RbVI3 (P63cm) by r²SCAN+U+rVV10 -> nearest neighbours (V–I) 2.85 Å, nearest neighbours (Rb–I) 3.68 Å
Rb3MoH7 (Fmm2, No. 42) by r2SCAN -> nearest neighbours (Mo–H) 1.77 Å, nearest neighbours (Rb–H) 2.74 Å